GGA-PBEsol run on In7P4As3 (Cm, no. 8), neutral vacant indium site (VIn) (site 1 of 7), 42-site supercell finished: calculated energy gap between occupied and unoccupied states = 0.000 eV
GW (G₀W₀@r2SCAN) run on hexagonal InGaO3 (P63/mmc), B substituting for Ga, 1 in 6 finished: calculated energy gap between occupied and unoccupied states = 2.680 eV
HSE06 run on In5AlAs6 (C2), neutral As-on-In antisite (site 4 of 5), 36-atom cell finished: calculated energy gap between occupied and unoccupied states = 0.067 eV
r²SCAN run on GaCuPdO4 (Imma, no. 74), neutral vacant gallium site (VGa), 28-site supercell finished: calculated energy gap between occupied and unoccupied states = 0.000 eV
HSE06 run on InPd6La (P4/mmm, no. 123), neutral vacant palladium site (VPd) (next to 4 La and 8 Pd), 32-site supercell finished: calculated energy gap between occupied and unoccupied states = 0.000 eV
HSE06 run on 8H-ZnS, rhenium-for-zinc substitution (ReZn) (site 2 of 4), substituted fraction x = 1/24 finished: calculated energy gap between occupied and unoccupied states = 1.143 eV, total spin moment m_s of the cell = 1 μ_B, maximum atom-resolved spin moment = 0.654 μ_B
LDA run on Bi2Sb2SeTe5 (C2/m), neutral Sb-on-Te antisite (next to 3 Bi), 40-atom cell finished: calculated energy gap between occupied and unoccupied states = 0.000 eV
MS1 run on Al4GaSc3N8 (Cm, no. 8), neutral vacant nitrogen site (VN) (site 2 of 8), 32-site supercell finished: calculated energy gap between occupied and unoccupied states = 0.000 eV
GGA-PBEsol run on triclinic V2Mg2O7, arsenic-for-oxygen substitution (As(O)) (site 2 of 7), 7.14% As-doped finished: calculated energy gap between occupied and unoccupied states = 0.095 eV
r²SCAN run on Sn5Ge5Si6 (P3m1, no. 156), indium-for-germanium substitution (InGe) (site 5 of 5), substituted fraction x = 1/15 finished: calculated energy gap between occupied and unoccupied states = 0.000 eV
r2SCAN+rVV10 run on Zn4Cd3O7 (Cm, no. 8) finished: calculated energy gap between occupied and unoccupied states = 0.166 eV
r²SCAN run on Ga3In2AsSb4 (Cm, no. 8), neutral vacant gallium site (VGa) (site 3 of 3), 30-site supercell (remark: doubtful: the moment doesn't fit the electron count, so bands are partly filled on this k-mesh) finished: calculated energy gap between occupied and unoccupied states = 0.000 eV
GGA-PBEsol run on ZnCsAs (P63/mmc, no. 194), neutral zinc-on-arsenic antisite (ZnAs), 24-site supercell (remark: doubtful: the moment doesn't fit the electron count, so bands are partly filled on this k-mesh) finished: calculated energy gap between occupied and unoccupied states = 0.000 eV
HSE06 run on PbNiNa2O4 (P2/m, no. 10), fluorine-for-oxygen substitution (FO) (next to 3 Na, 2 Ni and 1 Pb), 25% F-doped finished: calculated energy gap between occupied and unoccupied states = 0.525 eV, total spin moment m_s of the cell = 1 μ_B, maximum atom-resolved spin moment = 0.375 μ_B
DD-PBE0 run on Fe2CaBa3O9 (P-3m1, no. 164), neutral calcium-on-iron antisite (CaFe), 30-site supercell (remark: doubtful: the moment doesn't fit the electron count, so bands are partly filled on this k-mesh) finished: calculated energy gap between occupied and unoccupied states = 0.000 eV, total spin moment m_s of the cell = 3 μ_B, maximum atom-resolved spin moment = 2.438 μ_B
HSE06 run on In7P6Sb (P1), neutral Sb interstitial, 28-atom cell finished: calculated energy gap between occupied and unoccupied states = 0.000 eV